- rhombohedral manganese chloride MnCl₃ (space group R3): LDA (remark: doubtful: the gap is so narrow that the bands may be inverted) CBM effective mass 1.66 m_0